DFT results

With r²SCAN, we obtain for a substitutional W impurity at the In site (W_In) in bixbyite In2O3 (lowest formation energy configuration for each q) (remark: not checked against measurements) a relaxation volume of the defect with charge +3, electron chemical potential at the VBM of 1.3 Å3, a relaxation volume at charge +3, Fermi level at the bottom of the conduction band of 17.5 Å3, a (dE_f/dε_∥)_min over orientations, (001) biaxial strain, tension positive, q = +3, EF = E_VBM of -26 meV/%, a biaxial strain coefficient of the defect formation energy ((001) plane, tensile positive), highest value over all orientations, charge state +3, Fermi energy at the valence-band edge of -8 meV/%, a rate of change of the formation energy with uniaxial-stress tensile strain along [110], q = +3, Fermi energy at the valence band edge, lowest value over orientations of -11 meV/% and a formation energy change per unit tensile strain under [110] uniaxial stress, highest value over orientations, q = +3, EF at the valence band maximum of -3 meV/%.

With HSE, we obtain for an interstitial C atom (C_i) in c-Si (ground-state configuration along the migration path) (remark: the same calculation in r2SCAN missed its lab check) a relaxation volume ΔV_rel of the 0 charge state of 7.8 Å3.

With HSE, we obtain for a single vacancy (V_C) in cubic C (Fd-3m) (lowest formation energy configuration for each q) a relaxation volume of the defect with charge +1, electron chemical potential at the VBM of 0.7 Å3, a relaxation volume at charge +1, Fermi level at the bottom of the conduction band of 1.5 Å3, a (dE_f/dε_∥)_min over orientations, (001) biaxial strain, tension positive, q = +1, EF = E_VBM of -71 meV/%, a biaxial strain coefficient of the defect formation energy ((001) plane, tensile positive), highest value over all orientations, charge state +1, Fermi energy at the valence-band edge of -15 meV/%, a rate of change of the formation energy with uniaxial-stress tensile strain along [110], q = +1, Fermi energy at the valence band edge, lowest value over orientations of -77 meV/% and a formation energy change per unit tensile strain under [110] uniaxial stress, highest value over orientations, q = +1, EF at the valence band maximum of 6 meV/%.

Calculations on the Ge–vacancy complex (Ge_Ga–V_N) in hexagonal GaN (lowest formation energy configuration for each q) with DD-r2SCAN (remark: the pair may not be bound; not checked against measurements) yield a relaxation volume of the defect with charge +2, electron chemical potential at the VBM of 1.3 Å3, a relaxation volume at charge +2, Fermi level at the bottom of the conduction band of 13.3 Å3, a sensitivity of the defect formation energy to biaxial tensile strain in the (001) plane, charge state +2, electron chemical potential at the VBM of -70 meV/%, a rate of change of the formation energy with uniaxial-stress tensile strain along [100], q = +2, Fermi energy at the valence band edge, lowest value over orientations of -32 meV/% and a formation energy change per unit tensile strain under [100] uniaxial stress, highest value over orientations, q = +2, EF at the valence band maximum of -19 meV/%.

With HSE, we obtain for a substitutional As impurity at the Zn site (As_Zn) in wurtzite ZnO (lowest formation energy configuration for each q) (remark: not checked against measurements) a relaxation volume of the defect with charge +3, electron chemical potential at the VBM of 15.4 Å3, a relaxation volume at charge +3, Fermi level at the bottom of the conduction band of 23.2 Å3, a sensitivity of the defect formation energy to biaxial tensile strain in the (001) plane, charge state +3, electron chemical potential at the VBM of -197 meV/% and a formation energy strain slope, uniaxial tension ∥ [100], q = +3, EF − E_VBM = 0 of -55 meV/%.

With DD-r2SCAN, we obtain for an oxygen divacancy (V_O–V_O) in monoclinic HfO2 (P21/c) (lowest formation energy configuration for each q) (remark: the pair may not be bound; not checked against measurements) a relaxation volume of the defect with charge +2, electron chemical potential at the VBM of -1.6 Å3, a relaxation volume at charge +2, Fermi level at the bottom of the conduction band of 0.9 Å3, a sensitivity of the defect formation energy to biaxial tensile strain in the (001) plane, charge state +2, electron chemical potential at the VBM of 22 meV/% and a formation energy strain slope, uniaxial tension ∥ [100], q = +2, EF − E_VBM = 0 of 47 meV/%.

With DD-r2SCAN, we obtain for interstitial O in zinc-blende InP (F-43m) (in its lowest form at each charge) a relaxation volume ΔV_rel of the 0 charge state of 13.7 Å3, a minimum dE_f/dε over defect orientations for biaxial tensile strain in the (001) plane, charge state 0 of -71 meV/%, an upper bound over defect orientations of the formation energy change per unit tensile biaxial strain in the (001) plane, defect charge 0 of -47 meV/%, a minimum ∂E_form/∂ε over orientations, uniaxial tension along [110] with lateral relaxation, charge state 0 of -71 meV/% and a strain derivative of the defect formation energy for uniaxial stress along [110] (tensile strain positive), charge state 0, maximum over defect orientations of 4 meV/%.

Calculations on a substitutional Co impurity at the Al site (Co_Al) in L12 ScAl3 with RPBE (remark: not checked against measurements) yield a relaxation volume of -6.3 Å3, a solute local moment of 0.5 Bohr magnetons, a difference in total spin moment between the defective and perfect supercells, M(defect) − M(perfect) of 0.4 Bohr magnetons, a lowest (most negative or least positive) strain derivative of the formation energy among defect orientations, (001) biaxial tension of 39 meV/%, a maximum dE_f/dε over defect orientations for biaxial tensile strain in the (001) plane of 57 meV/% and a rate of change of the formation energy with uniaxial-stress tensile strain along [100], lowest value over orientations of 16 meV/%.